Computed values

- Cs2TaBr6 (Fm-3m), (110)-oriented surface, film 3.8 angstroms in thickness: SOGGA calculated band-gap energy 0.0 eV
- SrTaF7 (P2_1/m), (010)-oriented surface, film 10.8 angstroms in thickness: HSE12s calculated band-gap energy 8.0 eV
- Ru4Co4Si3Ge (Pm): LDA calculated band-gap energy 0.0 eV
- LuScH2O2Se2 (Pm): HSE06 calculated band-gap energy 2.6 eV